Calculated properties

scalar-relativistic Hartree-Fock run on isolated Br⁰–La⁰ atom pair, lowest electronic state found, relative to the separate atoms (remark: not checked against measurements) finished: pair potential V(r) at r = 1.3 Å = 83.27 eV, pair potential V(r) at r = 1.4 Å = 57.79 eV, pair potential V(r) at r = 1.5 Å = 40.03 eV, pair potential V(r) at r = 1.6 Å = 27.15 eV, pair potential V(r) at r = 1.8 Å = 11.53 eV, pair potential V(r) at r = 2 Å = 3.466 eV
scalar-relativistic CCSD(T) run on isolated Sn⁰–La⁰ atom pair, lowest electronic state found, relative to the separate atoms (remark: not checked against measurements) finished: pair potential V(r) at r = 1.6 Å = 32.74 eV, pair potential V(r) at r = 2.2 Å = 1.379 eV, pair potential V(r) at r = 2.4 Å = -0.806 eV, pair potential V(r) at r = 2.6 Å = -1.732 eV
scalar-relativistic PBE0 run on neutral Re atom interacting with a second neutral Re atom in vacuum, lowest electronic state found, relative to the separate atoms (remark: not checked against measurements) finished: pair potential V(r) at r = 1 Å = 276.3 eV
scalar-relativistic PBE0 run on isolated Mg⁰–Os⁰ atom pair, lowest electronic state found, relative to the separate atoms (remark: not checked against measurements; lacks spin-orbit coupling, which matters here) finished: pair potential V(r) at r = 0.9 Å = 168.1 eV, pair potential V(r) at r = 1 Å = 106.8 eV, pair potential V(r) at r = 1.1 Å = 68.07 eV, pair potential V(r) at r = 1.2 Å = 43.86 eV, pair potential V(r) at r = 1.3 Å = 28.90 eV, pair potential V(r) at r = 1.4 Å = 19.46 eV
scalar-relativistic ωB97M-V run on isolated Mn⁰–Rh⁰ atom pair, lowest electronic state found, relative to the separate atoms (remark: not checked against measurements) finished: pair potential V(r) at r = 2 Å = -0.876 eV
scalar-relativistic MP2 run on isolated Co⁰–Os⁰ atom pair, lowest electronic state found, relative to the separate atoms (remark: not checked against measurements) finished: pair potential V(r) at r = 0.35 Å = 7347.7 eV, pair potential V(r) at r = 0.9 Å = 231.9 eV
scalar-relativistic r²SCAN run on isolated Si⁰–V⁰ atom pair, lowest electronic state found, relative to the separate atoms (remark: not checked against measurements) finished: pair potential V(r) at r = 0.15 Å = 11082.0 eV, pair potential V(r) at r = 0.2 Å = 6337.8 eV, pair potential V(r) at r = 0.25 Å = 4024.7 eV, pair potential V(r) at r = 0.3 Å = 2738.2 eV, pair potential V(r) at r = 0.35 Å = 1863.6 eV, pair potential V(r) at r = 0.4 Å = 1302.4 eV
scalar-relativistic LDA run on isolated Sb⁰–La⁰ atom pair, lowest electronic state found, relative to the separate atoms (remark: not checked against measurements) finished: pair potential V(r) at r = 2.4 Å = -3.311 eV, pair potential V(r) at r = 2.6 Å = -4.084 eV
scalar-relativistic r²SCAN run on isolated Cu⁰–Rb⁰ atom pair, lowest electronic state found, relative to the separate atoms (remark: not checked against measurements) finished: pair potential V(r) at r = 2 Å = 0.380 eV, pair potential V(r) at r = 2.2 Å = -0.672 eV, pair potential V(r) at r = 2.4 Å = -1.240 eV
scalar-relativistic r²SCAN run on isolated B⁰–O⁰ atom pair, lowest electronic state found, relative to the separate atoms (remark: not checked against measurements) finished: pair potential V(r) at r = 0.6 Å = 67.11 eV, pair potential V(r) at r = 0.7 Å = 30.40 eV, pair potential V(r) at r = 0.8 Å = 10.16 eV, pair potential V(r) at r = 0.9 Å = -0.561 eV, pair potential V(r) at r = 1 Å = -5.879 eV
scalar-relativistic MP2 run on isolated Te⁰–Re⁰ atom pair, lowest electronic state found, relative to the separate atoms (remark: not checked against measurements) finished: pair potential V(r) at r = 0.4 Å = 8446.1 eV
scalar-relativistic r²SCAN run on isolated Sc⁰–Zr⁰ atom pair, lowest electronic state found, relative to the separate atoms (remark: not checked against measurements) finished: pair potential V(r) at r = 0.6 Å = 848.3 eV, pair potential V(r) at r = 0.7 Å = 514.3 eV, pair potential V(r) at r = 0.8 Å = 315.0 eV
scalar-relativistic MP2 run on an isolated pair of neutral Se and Sn atoms, lowest electronic state found, relative to the separate atoms (remark: not checked against measurements) finished: pair potential V(r) at r = 2 Å = -3.141 eV, pair potential V(r) at r = 2.2 Å = -4.534 eV
scalar-relativistic LDA run on isolated B⁰–Xe⁰ atom pair, lowest electronic state found, relative to the separate atoms (remark: not checked against measurements) finished: pair potential V(r) at r = 1 Å = 65.44 eV, pair potential V(r) at r = 1.1 Å = 44.47 eV, pair potential V(r) at r = 1.2 Å = 29.76 eV, pair potential V(r) at r = 1.3 Å = 19.79 eV, pair potential V(r) at r = 1.4 Å = 13.11 eV, pair potential V(r) at r = 1.5 Å = 8.672 eV
scalar-relativistic Hartree-Fock run on isolated He⁰–Ar⁰ atom pair, lowest electronic state found, relative to the separate atoms (remark: the same calculation in r2SCAN missed its lab check on noble gases' repulsion below 80 eV) finished: pair potential V(r) at r = 0.25 Å = 625.3 eV, pair potential V(r) at r = 0.3 Å = 442.7 eV, pair potential V(r) at r = 0.35 Å = 319.6 eV, pair potential V(r) at r = 0.4 Å = 233.8 eV, pair potential V(r) at r = 0.45 Å = 173.4 eV, pair potential V(r) at r = 0.5 Å = 130.5 eV
scalar-relativistic CCSD(T) run on neutral Ag atom interacting with a second neutral Ag atom in vacuum, lowest electronic state found, relative to the separate atoms (remark: not checked against measurements) finished: pair potential V(r) at r = 1.1 Å = 157.9 eV, pair potential V(r) at r = 1.2 Å = 103.6 eV, pair potential V(r) at r = 1.3 Å = 67.82 eV, pair potential V(r) at r = 1.4 Å = 43.94 eV, pair potential V(r) at r = 1.5 Å = 28.00 eV, pair potential V(r) at r = 1.6 Å = 17.36 eV
scalar-relativistic CCSD(T) run on isolated Lu⁰–Os⁰ atom pair, lowest electronic state found, relative to the separate atoms (remark: not checked against measurements) finished: pair potential V(r) at r = 0.8 Å = 769.0 eV, pair potential V(r) at r = 0.9 Å = 443.3 eV, pair potential V(r) at r = 1 Å = 260.6 eV
scalar-relativistic r²SCAN run on isolated F⁰–As⁰ atom pair, lowest electronic state found, relative to the separate atoms (remark: not checked against measurements) finished: pair potential V(r) at r = 0.45 Å = 816.9 eV, pair potential V(r) at r = 0.5 Å = 599.4 eV, pair potential V(r) at r = 0.6 Å = 343.4 eV, pair potential V(r) at r = 0.7 Å = 207.3 eV, pair potential V(r) at r = 0.8 Å = 122.1 eV, pair potential V(r) at r = 0.9 Å = 69.15 eV
scalar-relativistic MP2 run on isolated Cr⁰–Ta⁰ atom pair, lowest electronic state found, relative to the separate atoms (remark: not checked against measurements; lacks spin-orbit coupling, which matters here; less sure, as one determinant describes the pair poorly) finished: pair potential V(r) at r = 1.8 Å = -0.383 eV, pair potential V(r) at r = 2 Å = 0.042 eV
scalar-relativistic MP2 run on an isolated pair of neutral N and Mn atoms, lowest electronic state found, relative to the separate atoms (remark: not checked against measurements) finished: pair potential V(r) at r = 0.9 Å = 29.64 eV, pair potential V(r) at r = 1 Å = 15.22 eV, pair potential V(r) at r = 1.3 Å = -0.533 eV, pair potential V(r) at r = 1.4 Å = 0.045 eV
scalar-relativistic CCSD(T) run on isolated C⁰–Nb⁰ atom pair, lowest electronic state found, relative to the separate atoms (remark: not checked against measurements) finished: pair potential V(r) at r = 0.4 Å = 993.6 eV, pair potential V(r) at r = 0.45 Å = 718.8 eV, pair potential V(r) at r = 0.5 Å = 533.5 eV, pair potential V(r) at r = 0.6 Å = 309.0 eV, pair potential V(r) at r = 0.7 Å = 181.8 eV, pair potential V(r) at r = 0.8 Å = 105.9 eV
scalar-relativistic MP2 run on isolated Ar⁰–In⁰ atom pair, lowest electronic state found, relative to the separate atoms (remark: not checked against measurements) finished: pair potential V(r) at r = 1.3 Å = 46.26 eV, pair potential V(r) at r = 1.4 Å = 32.15 eV, pair potential V(r) at r = 1.5 Å = 22.36 eV, pair potential V(r) at r = 1.6 Å = 15.59 eV, pair potential V(r) at r = 1.8 Å = 7.668 eV, pair potential V(r) at r = 2 Å = 3.853 eV
scalar-relativistic r²SCAN run on an isolated pair of neutral Ti and Xe atoms, lowest electronic state found, relative to the separate atoms (remark: not checked against measurements) finished: pair potential V(r) at r = 0.25 Å = 11878.6 eV, pair potential V(r) at r = 0.3 Å = 7644.2 eV, pair potential V(r) at r = 0.35 Å = 5167.6 eV, pair potential V(r) at r = 0.4 Å = 3641.6 eV, pair potential V(r) at r = 0.45 Å = 2655.1 eV, pair potential V(r) at r = 0.5 Å = 1961.9 eV
scalar-relativistic Hartree-Fock run on an isolated pair of neutral Ti and As atoms, lowest electronic state found, relative to the separate atoms (remark: not checked against measurements) finished: pair potential V(r) at r = 1.2 Å = 49.56 eV, pair potential V(r) at r = 1.3 Å = 32.78 eV, pair potential V(r) at r = 1.4 Å = 21.96 eV, pair potential V(r) at r = 1.5 Å = 14.86 eV, pair potential V(r) at r = 1.6 Å = 10.10 eV, pair potential V(r) at r = 1.8 Å = 4.678 eV
scalar-relativistic LDA run on isolated Sc⁰–W⁰ atom pair, lowest electronic state found, relative to the separate atoms (remark: not checked against measurements; lacks spin-orbit coupling, which matters here) finished: pair potential V(r) at r = 1.6 Å = 1.679 eV, pair potential V(r) at r = 1.8 Å = -2.805 eV, pair potential V(r) at r = 2 Å = -3.878 eV
scalar-relativistic MP2 run on isolated Rb⁰–Cd⁰ atom pair, lowest electronic state found, relative to the separate atoms (remark: not checked against measurements) finished: pair potential V(r) at r = 0.4 Å = 5103.9 eV, pair potential V(r) at r = 0.45 Å = 3590.0 eV, pair potential V(r) at r = 0.5 Å = 2599.5 eV, pair potential V(r) at r = 0.6 Å = 1481.1 eV, pair potential V(r) at r = 0.7 Å = 896.8 eV, pair potential V(r) at r = 0.8 Å = 547.8 eV
scalar-relativistic CCSD(T) run on isolated V⁰–Xe⁰ atom pair, lowest electronic state found, relative to the separate atoms (remark: not checked against measurements) finished: pair potential V(r) at r = 0.4 Å = 3774.3 eV, pair potential V(r) at r = 0.45 Å = 2744.3 eV, pair potential V(r) at r = 0.5 Å = 2011.7 eV, pair potential V(r) at r = 0.6 Å = 1101.9 eV, pair potential V(r) at r = 0.7 Å = 652.8 eV, pair potential V(r) at r = 0.8 Å = 415.1 eV
scalar-relativistic Hartree-Fock run on isolated Cu⁰–Cd⁰ atom pair, lowest electronic state found, relative to the separate atoms (remark: not checked against measurements) finished: pair potential V(r) at r = 0.7 Å = 632.6 eV, pair potential V(r) at r = 0.8 Å = 385.4 eV, pair potential V(r) at r = 0.9 Å = 243.6 eV, pair potential V(r) at r = 1 Å = 156.6 eV, pair potential V(r) at r = 1.1 Å = 102.2 eV, pair potential V(r) at r = 1.2 Å = 66.24 eV
scalar-relativistic ωB97M-V run on an isolated pair of neutral Sr and Te atoms, lowest electronic state found, relative to the separate atoms (remark: not checked against measurements) finished: pair potential V(r) at r = 2.2 Å = 0.956 eV, pair potential V(r) at r = 2.4 Å = -1.282 eV, pair potential V(r) at r = 2.6 Å = -2.218 eV
scalar-relativistic LDA run on isolated Zn⁰–Mo⁰ atom pair, lowest electronic state found, relative to the separate atoms (remark: not checked against measurements) finished: pair potential V(r) at r = 0.7 Å = 576.4 eV, pair potential V(r) at r = 0.8 Å = 336.3 eV, pair potential V(r) at r = 0.9 Å = 206.3 eV, pair potential V(r) at r = 1 Å = 130.4 eV, pair potential V(r) at r = 1.1 Å = 83.54 eV, pair potential V(r) at r = 1.2 Å = 53.76 eV
scalar-relativistic ωB97M-V run on an isolated pair of neutral Co and Ru atoms, lowest electronic state found, relative to the separate atoms (remark: not checked against measurements) finished: pair potential V(r) at r = 0.7 Å = 541.3 eV, pair potential V(r) at r = 0.8 Å = 304.4 eV, pair potential V(r) at r = 0.9 Å = 177.7 eV, pair potential V(r) at r = 1 Å = 105.3 eV, pair potential V(r) at r = 1.1 Å = 62.23 eV, pair potential V(r) at r = 1.2 Å = 36.40 eV
scalar-relativistic MP2 run on isolated Be⁰–Ne⁰ atom pair, lowest electronic state found, relative to the separate atoms (remark: not checked against measurements) finished: pair potential V(r) at r = 0.05 Å = 8352.6 eV, pair potential V(r) at r = 0.07 Å = 5366.2 eV, pair potential V(r) at r = 0.1 Å = 3236.2 eV, pair potential V(r) at r = 0.125 Å = 2290.2 eV, pair potential V(r) at r = 0.15 Å = 1687.8 eV, pair potential V(r) at r = 0.2 Å = 995.5 eV